tetragonal Rb2CsNbO4 (I-42m) was studied in DFT (PBEsol), where its mass density equals 3.917 g/cm^3, its mean distance to the closest neighbouring atom equals 2.217 angstrom, its a-axis length equals 6.161 angstrom, its cell parameter along the c axis equals 10.29 angstrom and its mean distance d_avg of the 4 nearest atoms from the Cs site equals 3.020 angstrom.
triclinic CuS2O7 (P-1) was studied in DFT (PBEsol), where its mass density equals 2.905 g/cm^3, its mean distance to the closest neighbouring atom equals 1.519 angstrom, its a-axis length equals 5.069 angstrom, its unit-cell edge length b equals 6.771 angstrom, its cell parameter along the c axis equals 8.159 angstrom and its mean distance d_avg of the 6 nearest atoms from the Cu site equals 2.083 angstrom.
rhombohedral CrCdO2 (R-3m) was studied in DFT (r2SCAN), where its mass density equals 6.388 g/cm^3, its mean distance to the closest neighbouring atom equals 2.076 angstrom, its a-axis length equals 2.953 angstrom, its cell parameter along the c axis equals 20.27 angstrom and its mean distance d_avg of the 2 nearest atoms from the Cd site equals 2.389 angstrom.
triclinic Ga2SbAs (P1) (Cm order with 58% unlike pairs) was studied in DFT (r2SCAN), where its mass density equals 5.421 g/cm^3 and its mean distance to the closest neighbouring atom equals 2.514 angstrom.
Within DFT (PBEsol), ε-Co (P4_132) (-1.2% biaxial strain in the (001) plane) is found to have a mass density of 9.339 g/cm^3, a mean distance to the closest neighbouring atom of 2.321 angstrom, a minimum first-shell coordination distance d_min of Co of 2.243 angstrom, a d_max from Co to its first coordination shell of 2.589 angstrom and an ε_zz (z normal to the (001) plane) of 1.266 %. As measured, unstrained Co (P63/mmc) has a density of 8.71 g/cm³ (288 to 293 K).
rhombohedral Ge4SSeTe2 (R3m) (R3m order with 30% unlike pairs) was studied in DFT (r2SCAN), where its mass density equals 5.449 g/cm^3, its mean distance to the closest neighbouring atom equals 2.695 angstrom, its a-axis length equals 4.023 angstrom and its cell parameter along the c axis equals 85.70 angstrom.
Within DFT (PBEsol), monoclinic Pd4PtS (C2/m) is found to have a mass density of 12.50 g/cm^3, a mean distance to the closest neighbouring atom of 2.443 angstrom, an a-axis length of 8.920 angstrom, a unit-cell edge length b of 4.240 angstrom, a cell parameter along the c axis of 5.369 angstrom and a ∠(a, c) of the conventional cell of 121.3 °.
tetragonal Sc5Pt4Mg (P4/mmm) was studied in DFT (r2SCAN), where its mass density equals 9.184 g/cm^3, its mean distance to the closest neighbouring atom equals 2.863 angstrom, its a-axis length equals 3.398 angstrom, its cell parameter along the c axis equals 16.12 angstrom and its mean distance d_avg of the 14 nearest atoms from the Mg site equals 3.204 angstrom.
orthorhombic Pd2Rh2Cu (Cmcm) was studied in DFT (r2SCAN), where its mass density equals 11.62 g/cm^3, its mean distance to the closest neighbouring atom equals 2.640 angstrom, its a-axis length equals 3.835 angstrom, its unit-cell edge length b equals 18.64 angstrom, its cell parameter along the c axis equals 3.854 angstrom and its mean distance d_avg of the 12 nearest atoms from the Rh site equals 2.702 angstrom.
orthorhombic LiVNO (Pmmn) was studied in DFT (PBEsol), where its mass density equals 4.430 g/cm^3, its mean distance to the closest neighbouring atom equals 1.972 angstrom, its a-axis length equals 2.829 angstrom, its unit-cell edge length b equals 3.927 angstrom, its cell parameter along the c axis equals 5.931 angstrom and its mean distance d_avg of the 6 nearest atoms from the V site equals 1.973 angstrom.
orthorhombic Ag2CuAsSe4 (Fmm2) was studied in DFT (PBEsol), where its mass density equals 5.856 g/cm^3 and its mean distance to the closest neighbouring atom equals 2.441 angstrom.
Within DFT (r2SCAN), CsCoS2 (R3m) is found to have a mass density of 5.110 g/cm^3, a mean distance to the closest neighbouring atom of 2.587 angstrom, an a-axis length of 3.569 angstrom, a cell parameter along the c axis of 22.62 angstrom and a mean distance d_avg of the 6 nearest atoms from the Co site of 2.337 angstrom.
tetragonal YAg2Pb2 (I4/mmm) was studied in DFT (r2SCAN), where its mass density equals 9.444 g/cm^3, its mean distance to the closest neighbouring atom equals 2.976 angstrom, its a-axis length equals 4.362 angstrom, its cell parameter along the c axis equals 13.29 angstrom and its mean distance d_avg of the 5 nearest atoms from the Pb site equals 2.878 angstrom.
hexagonal ReRu3 (P6_3/mmc) was studied in DFT (PBEsol), where its mass density equals 14.96 g/cm^3, its mean distance to the closest neighbouring atom equals 2.648 angstrom, its a-axis length equals 5.413 angstrom, its cell parameter along the c axis equals 4.282 angstrom and its mean distance d_avg of the 12 nearest atoms from the Ru site equals 2.679 angstrom.
Within DFT (PBEsol), orthorhombic InCo2AsP (Fmm2) is found to have a mass density of 7.781 g/cm^3, a mean distance to the closest neighbouring atom of 2.376 angstrom, an a-axis length of 5.449 angstrom, a unit-cell edge length b of 5.946 angstrom, a cell parameter along the c axis of 8.920 angstrom and a mean distance d_avg of the 16 nearest atoms from the In site of 3.048 angstrom.
Within DFT (r2SCAN), Mo3Ag (Pm-3n) is found to have a mass density of 10.37 g/cm^3, a mean distance to the closest neighbouring atom of 2.586 angstrom, an a-axis length of 5.023 angstrom and a mean distance d_avg of the 12 nearest atoms from the Ag site of 2.808 angstrom.
rhombohedral MgGdPd4In2 (R-3m) was studied in DFT (PBEsol), where its mass density equals 9.801 g/cm^3, its mean distance to the closest neighbouring atom equals 2.748 angstrom, its a-axis length equals 4.648 angstrom, its cell parameter along the c axis equals 22.73 angstrom and its mean distance d_avg of the 14 nearest atoms from the Gd site equals 3.073 angstrom.
Within DFT (r2SCAN), triclinic Ag5Cu2Au (P1) is found to have a mass density of 11.20 g/cm^3, a mean distance to the closest neighbouring atom of 2.694 angstrom, an a-axis length of 5.810 angstrom, a unit-cell edge length b of 5.829 angstrom and a cell parameter along the c axis of 8.095 angstrom.
trigonal CdHgZn4S6 (P3m1) was studied in DFT (PBEsol), where its mass density equals 5.022 g/cm^3, its mean distance to the closest neighbouring atom equals 2.365 angstrom, its a-axis length equals 3.887 angstrom, its cell parameter along the c axis equals 19.38 angstrom and its mean radius of the first coordination shell around the sulfur site equals 2.383 angstrom.
Within DFT (r2SCAN), FeCo7 (Pmmm) is found to have a mass density of 8.886 g/cm^3, a mean distance to the closest neighbouring atom of 2.468 angstrom, an a-axis length of 2.489 angstrom, a unit-cell edge length b of 4.970 angstrom, a cell parameter along the c axis of 7.074 angstrom and a shortest interatomic distance involving Co of 2.459 angstrom.
tetragonal YbSbO4 (I4_1/amd) was studied in hybrid DFT (HSE06), where its mass density equals 7.079 g/cm^3, its mean distance to the closest neighbouring atom equals 1.930 angstrom, its a-axis length equals 7.099 angstrom, its cell parameter along the c axis equals 6.681 angstrom and its mean distance d_avg of the 4 nearest atoms from the Sb site equals 1.870 angstrom.
Within DFT (r2SCAN), orthorhombic Ta6WMo (Cmmm) is found to have a mass density of 16.24 g/cm^3 and a mean distance to the closest neighbouring atom of 2.807 angstrom.
orthorhombic Cd8SeTe7 (Pmm2) was studied in DFT (r2SCAN), where its mass density equals 5.644 g/cm^3, its mean distance to the closest neighbouring atom equals 2.794 angstrom, its a-axis length equals 4.604 angstrom, its unit-cell edge length b equals 9.210 angstrom and its mean distance d_avg of the 4 nearest atoms from the Cd site equals 2.818 angstrom.
Within DFT (r2SCAN), rhombohedral W2CoIrSi2 (R-3m) is found to have a mass density of 11.78 g/cm^3, a mean distance to the closest neighbouring atom of 2.447 angstrom, an a-axis length of 4.122 angstrom, a cell parameter along the c axis of 19.40 angstrom and a mean distance d_avg of the 8 nearest atoms from the Ir site of 2.521 angstrom.
Within DFT (r2SCAN), orthorhombic Ir2PtNi (Cmcm) is found to have a mass density of 19.39 g/cm^3, a mean distance to the closest neighbouring atom of 2.620 angstrom, an a-axis length of 7.515 angstrom, a unit-cell edge length b of 7.679 angstrom, a cell parameter along the c axis of 3.789 angstrom and a shortest interatomic distance involving Pt of 2.635 angstrom.
tetragonal Cu2CoGeTe4 (I-42m) was studied in DFT (r2SCAN) (remark: not the ground state), where its mass density equals 6.023 g/cm^3, its mean distance to the closest neighbouring atom equals 2.565 angstrom, its a-axis length equals 5.973 angstrom, its cell parameter along the c axis equals 11.89 angstrom and its mean distance d_avg of the 4 nearest atoms from the Co site equals 2.575 angstrom. As measured, Cu2CoGeTe4 (orthorhombic) has a density of 6.09 g/cm³ (X-ray density).
trigonal Ru5Ir2Si2Ge2 (P3m1) was studied in DFT (PBEsol), where its mass density equals 11.42 g/cm^3, its mean distance to the closest neighbouring atom equals 2.463 angstrom, its a-axis length equals 4.069 angstrom, its cell parameter along the c axis equals 11.07 angstrom and its mean radius of the first coordination shell around the iridium site equals 2.774 angstrom.
Within hybrid DFT (HSE06), trigonal SrHOCl (P3m1) is found to have a mass density of 3.036 g/cm^3, a mean distance to the closest neighbouring atom of 1.832 angstrom, an a-axis length of 4.101 angstrom, a cell parameter along the c axis of 5.261 angstrom and a shortest interatomic distance involving Sr of 2.489 angstrom.
Within DFT (r2SCAN), rhombohedral GeSi8C (R3m) is found to have a mass density of 2.787 g/cm^3, a mean distance to the closest neighbouring atom of 2.225 angstrom, an a-axis length of 3.728 angstrom, a cell parameter along the c axis of 45.93 angstrom and a mean distance d_avg of the 4 nearest atoms from the Ge site of 2.343 angstrom.
Within DFT (PBEsol), orthorhombic AgNaMnTe2 (F222) is found to have a mass density of 5.602 g/cm^3, a mean distance to the closest neighbouring atom of 2.912 angstrom, an a-axis length of 5.985 angstrom, a unit-cell edge length b of 5.989 angstrom, a cell parameter along the c axis of 14.59 angstrom and a mean distance d_avg of the 8 nearest atoms from the Na site of 3.536 angstrom.
Within r²SCAN+D3(BJ), monoclinic TiMo3SSe7 (Pm) is found to have a mass density of 6.242 g/cm^3, a mean distance to the closest neighbouring atom of 2.499 angstrom, an a-axis length of 5.786 angstrom, a unit-cell edge length b of 3.315 angstrom, a cell parameter along the c axis of 12.77 angstrom and a ∠(a, c) of the conventional cell of 90.13 °.
Within r²SCAN+D3(BJ), trigonal BiSbSe2Te (P3m1) is found to have a mass density of 6.743 g/cm^3, a mean distance to the closest neighbouring atom of 2.934 angstrom, an a-axis length of 4.160 angstrom, a cell parameter along the c axis of 10.12 angstrom and a mean distance d_avg of the 6 nearest atoms from the Bi site of 2.961 angstrom.